Simulation summary

Compound	Symmetry	System	Functional	Computed largest energy gap near the Fermi level [eV]	Computed energy gap between occupied and unoccupied states [eV]	expt.
CaCsSbCl$_{6}$	No. 149	-	DFT (LDA)	3.458	3.458	-
Zn$_{2}$HgCdS$_{4}$	No. 6	neutral Cd-on-Zn antisite defect (CdZn) (site 2 of 2), 32-atom simulation cell	DFT-HSE06	1.828	1.828	-
GeS2	P42/nmc	C substituting for Ge, 1 in 8	HSE06+D3(BJ)	1.572	1.572	undoped GeS2 (phase not stated): band gap 3.4 eV
Al$_{3}$Ga$_{5}$Se$_{4}$S$_{4}$	No. 156	-	r2SCAN0	2.513	2.513	-